Calculated properties

Within r2SCAN+rVV10, IrTe2Br [R3m] is found to have an electron effective mass m* of 0.65 m₀.
Within r2SCAN+rVV10, monoclinic europium(II) iodide is found to have an electron effective mass m* of 1.00 m₀.
Within r2SCAN+rVV10, monoclinic C$_{18}$H$_{12}$CuN$_2$O$_2$ [P2$_1$/c] is found to have an electron effective mass m* of 26.00 m₀.
Within r2SCAN+rVV10, K3Sc3NpTe8 [R-3m] is found to have an electron effective mass m* of 3.50 m₀.